Calculated properties

When a surface O atom (bonded to Zn and 2 Ga, and to In of the adsorbate; 0.5 Å below the adsorbate-free surface's top heavy atom) beside the adsorbed product of the step O-In(acac)2* + H2O → O-In(OH)(acac)* + Hacac (earlier: In(acac)3 binds at O-H and loses acac as Hacac) on amorphous InGaZnO4 surface with OH at an areal density of 6.9 nm⁻² (surface coverage 0.86 nm⁻²) is calculated with PBEsol ΔSCF on r²SCAN+rVV10 geometries (remark: its lab check passed, but had no case like this; one small patch, and a learned potential made the glass; the surface is metastable, as it has a lower form; the product may have lower forms), the oxygen 1s ionisation energy referred to the adsorbate-free surface's vacuum level after calibration against a single measured line is 535.64 eV and the O 1s binding energy shift relative to the substrate peak is 1.00 eV.